Calculated properties

Task: estimate the r2SCAN on HSE06 geometries result for the complex formed by Mg incorporated on the Hf sublattice and Mg incorporated on the Hf sublattice in ferroelectric orthorhombic HfO2 (charge -1, spin 1/2, about C1 symmetry, nucleus: Hf with 7 O at 2.06 to 2.28 Å, 4.14 Å from the atom with the most spin) (remark: this charge is never the stable one; the electron may be partly the host's own; the isotropic part lacks core polarization).
Answer: A_iso(¹⁷⁷Hf) 1.36 MHz and ¹⁷⁷Hf anisotropic hyperfine parameter b (A∥ = a + 2b) 0.69 MHz